Calculated properties

r2SCAN+rVV10 run on otherwise hydrogen-terminated Si(110) surface, band of the Si-H stretch of SiH3 bonded to Si (the higher in wavenumber of 2 such; one mode per cell) at the reacting site after the step SiH3CH3(g) → SiH3* + CH3* (at two bonded surface atoms (bare Si and bare Si)), computational cell 1.3 nm² in area (remark: the product may have lower forms) finished: avg. bond length (stretching bonds) = 1.480 Å, Cartesian harmonic force constant k coupling the two atoms along their bond = 17.0 eV/Å²
rev-vdW-DF2 run on CH3CHC adsorbed on the Rh(100) surface finished: d(C_ads–Rh_surf), shortest = 2.10 Å, longest C-C bond length in the adsorbate = 1.51 Å, carbon–hydrogen bond length in the adsorbate = 1.10 Å
DFT (r2SCAN) run on wurtzite GaN in P63mc, Al on Ga's site next to a vacancy of Ga, charge -3, C1 symmetry, local vibrational mode: the 4th highest of 5 found about its light atoms, in a phonon gap finished: angle between the c axis and the displacement of the defect Al atom = 66 degrees
rev-vdW-DF2 run on Ir(cyclo-CCH2CH2CHCHCH2CH2CH)* → Ir* + cyclo-CCH2CH2CHCHCH2CH2CH* on Ir(100) (remark: this method missed its lab check; a much lower path may exist; an earlier saddle may be higher; further bonds break past the saddle) finished: activation energy from the adsorbed reactant = 1.18 eV
a mean-field microkinetic model on RPBE//rev-vdW-DF2 (worse than guessing on published processes) run on thermal ALD of CuAl2 on Al/Cu-terminated θ-CuAl2(101) from [Cu(iPr-amd)]2, then Al(CH3)3, doses: 10 Pa for 2 s then 100 Pa for 10 s, with 5 s purges, iPr-amd: N,N'-diisopropylacetamidinate (remark: this model missed its lab check; growth from the precursor alone may be false; the precursor already loosens a ligand as it lands; the model has no sink for the precursor's carbon, so any that stays limits growth; saturation is unsure, as dense layers rebuild the surface; growth, off the film's composition, with solid AlN favoured; the co-reactant alone keeps depositing its own metal) finished: net number of Al atoms deposited per unit area per cycle at 300 °C = 0.63 atoms/nm², net number of Cu atoms deposited per unit area per cycle at 300 °C = 1.1 atoms/nm², net number of Al atoms deposited per unit area per cycle at 400 °C = 29 atoms/nm², net number of Cu atoms deposited per unit area per cycle at 400 °C = 7.6 atoms/nm²
PBEsol on r2SCAN+rVV10 geometries run on a free-standing (010) film of 6 cation layers cut from polar orthorhombic (Pca21) Hf0.5Zr0.5O2, polar axis c, Hf and Zr in alternate planes, 2×1 cell, bare, doped with 2 Y for Hf and 1 O vacancy per 53 Å² cell, dopants in the second cation layer (remark: not checked against measurements; includes a move of the O vacancy to the surface) finished: ΔE_sol (host + bixbyite Y2O3 → doped host + monoclinic HfO2) = -0.064 eV per Y, change in vacuum-level offset upon doping (face nearer the dopants minus far face) = -0.83 eV
hybrid DFT (HSE06) run on an O vacancy near the interface of nitrided SiO2 on Si(001), 2.7 Å into the amorphous SiO2 from interface 1, at a site bonded to 2 Si (remark: one site in one model; this method missed its lab check) finished: effective electron correlation energy, U_eff, of the defect in charge state +1 = -0.38 eV
rev-vdW-DF2 run on SiHCl2 adsorbed on Si-terminated NiSi2(111) precovered with 15.6 Ni per nm², 1.15 nm² cell finished: net atoms-in-molecules (AIM) charge of the adsorbate = -0.08 e, work function change upon adsorption, ΔΦ = -0.07 eV, highest harmonic vibrational frequency of the adsorbate = 1517 cm-1
harmonic transition-state theory on rev-vdW-DF2 run on reaction H2* + I* → HI* + H* on Al/Cu-terminated η2-CuAl(001) (axes b < c < a) (remark: this method missed its lab check on barriers) finished: log10 of the forward rate constant in site⁻¹ s⁻¹ at 200 °C and unit coverages = -3.8, log10 of the forward rate constant in site⁻¹ s⁻¹ at 300 °C and unit coverages = -1.3, log10 of the forward rate constant in site⁻¹ s⁻¹ at 400 °C and unit coverages = 0.4, base-10 logarithm of the per-site reverse rate constant in s⁻¹ at 300 °C and unit coverages = 12.5
binary-encounter-Bethe (BEB) theory on G0W0 levels//ωB97X-D3(BJ) run on gaseous MoCl2(NMe2), name: dichloro(dimethylamido)molybdenum (remark: not checked against measurements) finished: total electron-impact ionization cross section at 70 eV = 21.0 Å², total electron-impact ionization cross section at 100 eV = 20.2 Å², total electron-impact ionization cross section at 200 eV = 15.8 Å², total electron-impact ionization cross section at 500 eV = 9.18 Å², total electron-impact ionization cross section at 1000 eV = 5.54 Å²
r2SCAN on HSE06 geometries run on wurtzite aluminum nitride in #186, point defect Ir_Al, charge +1, spin 1/2, about C1 symmetry, nucleus: N with 3 Al at 1.89 to 1.92 Å and 1 Ir at 1.98 Å, 1.98 Å from the atom with the most spin finished: quadrupolar coupling constant C_Q for nitrogen-14 = 3.56 MHz, net unpaired spin inside the atomic Voronoi polyhedron = 0.085 electrons
hybrid DFT (HSE06) run on diamond-cubic Ge in Fd-3m, Bi on Ge's site, in its lowest form at each charge finished: change in defect formation energy at -1.5% volumetric strain under hydrostatic deformation, charge state +1, Fermi level at the VBM = 117 meV, change in defect formation energy at +1.5% volumetric strain under hydrostatic deformation, charge state +1, Fermi level at the VBM = -113 meV, ΔE_form (-2% biaxial strain, (001) plane, q = +1, E_F at VBM) = 303 meV, ΔE_form (+2% biaxial strain, (001) plane, q = +1, E_F at VBM) = -19 meV, formation energy relative to the unstrained crystal at -1% strain under [110] uniaxial stress, charge +1, Fermi energy at the valence band edge = 117 meV, formation energy relative to the unstrained crystal at +1% strain under [110] uniaxial stress, charge +1, Fermi energy at the valence band edge = -5 meV
HSE06 (partly with r2SCAN force constants) + T-matrix and Boltzmann transport run on zinc-blende GeSi in F-43m, Cd on Si's site, ordered model, charge -2, no free-carrier scattering (remark: the same calculation in r2SCAN missed its lab check on dopants that give free carriers; the real, disordered material conducts heat much less well) finished: defect concentration for a 10% reduction in lattice thermal conductivity at 300 K = 9.4e+17 cm^-3, defect concentration for a 50% reduction in lattice thermal conductivity at 300 K = 2.9e+19 cm^-3
DFT (r2SCAN) run on amorphous In-Zn oxide (In:Zn = 1:3), 10 O atoms (those within 4 Å of the defect) at an O vacancy holding one H (charge +1; as H on metal; the missing O was bonded to 2 In and 2 Zn; nearest metals Zn at 1.9 Å, Zn at 2.2 Å, In at 2.4 Å, In at 2.4 Å and Zn at 3.1 Å) (remark: not checked against measurements; a learned potential made the glass; without the cell's charged background, about 0.2 eV higher per unit of positive charge) finished: mean initial-state chemical shift in O 1s binding energy with respect to the same sites in the defect-free host = 0.18 eV
r2SCAN on HSE06 geometries run on h-BN in P63/mmc, Be on B's site next to Be on B's site, at the measured lattice, charge -1, spin 1/2, about C2 symmetry, nucleus: B with 3 N at 1.42 to 1.45 Å, 3.13 Å from the atom with the most spin (remark: in a test radical the isotropic part was over 25% off the all-electron value) finished: ¹¹B Fermi contact term A_iso = -0.89 MHz, ¹¹B anisotropic hyperfine constant b (A∥ = a + 2b) = -0.54 MHz
harmonic transition-state theory on r2SCAN+rVV10//rev-vdW-DF2 run on Hf(HCl)(NH)Cl3(ads) → Hf(NH)Cl3(ads) + HCl(ads) on mixed-terminated (Hf/N) HfN(100) (remark: the same calculation in rev-vdW-DF2 missed its lab check on barriers; freeing the products takes more than this barrier; only an estimate, as no saddle converged; a reactant or product has no intact minimum) finished: log₁₀ of the forward rate constant k_f (s⁻¹) at 200 °C = 9.0, log₁₀ of the forward rate constant k_f (s⁻¹) at 300 °C = 9.6, log₁₀ of the forward rate constant k_f (s⁻¹) at 400 °C = 10.0
HSE06 (relaxed in HSE06) + transition-state theory with r2SCAN prefactors run on interstitial H in amorphous In-Ga oxide (In:Ga = 1:1), 180-atom sample no. 2 (remark: a learned potential made the glass; the activation energy is too high, to judge by measurements) finished: log₁₀ D_q (cm² s⁻¹), q = +1, at 100 °C = -18.3
DFT-PBEsol run on a single Co adatom on two layers of pseudomorphic Ru on Cu(111) (remark: the same calculation in r2SCAN+rVV10 missed its lab check on metal adatoms; the adatom is partly embedded, or the surface buckles under it; probably depends on the cell's size; the added element's arrangement is assumed) finished: energy of adsorption from the free atom (negative for stable adsorption) = -6.703 eV
r2SCAN+rVV10 run on CoCp2 adsorbed on fluorinated rutile TiO2(110), with 5.2 terminal F and 5.2 bridging F per nm², intact molecule, surface coverage 0.87 nm^-2 (remark: a self-trapped state could be lower; the gap nearly closes, so it's sensitive to the cell and method; the surface is metastable, as it has a lower form) finished: closest nonbonded contact between adsorbate H and surface Ti = 3.29 Å, maximum change in Co–C bond length upon adsorption = -0.097 Å, largest-magnitude change in C-C bond length on adsorption (signed) = 0.022 Å
r2SCAN+rVV10 run on Hf0.5Zr0.5O2:C in the monoclinic P21/c phase, C on 1.56% of the anion sublattice, compensating V_O on 1.56% of sites, fully relaxed, single Hf16Zr16CO62 SQS finished: average effective coordination number of Hf = 6.6, mean bond length of hafnium atoms = 2.127 Å, average effective coordination number of Zr = 6.6, mean bond length of zirconium atoms = 2.142 Å, average effective coordination number of O = 3.4, mean bond length of oxygen atoms = 2.135 Å
r2SCAN on r2SCAN+rVV10 geometries run on hydroxylated wurtzite ZnO(10-10), with 3.0 terminal OH, 3.0 bridging OH and 3.0 H2O per nm² of surface, C atom (in C9H24HfN3; bonded to 3 H and N; 2.5 Å above the adsorbate-free surface's top heavy atom) of the adsorbed product of the step O-H* + Hf(NEtMe)4 → O-Hf(NEtMe)3* + HNEtMe, 0.75 nm⁻² coverage (remark: the product may have lower forms) finished: ground-state partial charge on C from Bader analysis = 0.30 e, final-state partial charge on C from Bader analysis, including the charge of the core hole = -0.74 e, change in adsorbate Bader electron population from the ground state to the core-hole state (overestimates electron transfer) = 0.09
ωB97X-D3(BJ) run on gas-phase abstraction Mo((CH3)3CN)2(N(CH3)2)2 + CH3 → Mo(CH3C(CH2)(CH3)N)((CH3)3CN)(N(CH3)2)2 + CH4 finished: activation entropy at 298 K and 1 bar relative to the separated reactants on the doublet surface = -144.6 J/(mol K), ZPE contribution to ΔH‡ relative to the separated reactants on the doublet surface = -2.3 kJ mol⁻¹
DFT (r2SCAN) run on monoclinic gallium oxide, Mg_Ga-Ca_Ga pair, lowest formation energy configuration for each q (remark: the pair may not be bound; not checked against measurements) finished: lowest diagonal component of the elastic dipole tensor in its principal axes, for charge state -2 and a Fermi level at the valence band edge (positive if it swells the crystal) = 16.0 eV, middle of the three eigenvalues of the elastic dipole P, charge state q = -2, Fermi level pinned at the VBM, P > 0 for expansion = 18.3 eV, largest principal value of the elastic dipole tensor in charge state -2 with the Fermi level at the VBM (positive for lattice expansion) = 21.8 eV
r2SCAN+rVV10 run on hydroxylated bixbyite In2O3(111) at a bridging-OH density of 3.4 nm⁻², reaction O-H* + SiCl4 → O-SiCl3* + HCl (first ligand exchange), simulation box cross-sectional area: 1.78 nm2 finished: d_Si–O (newly formed bond, final state) = 1.58 Å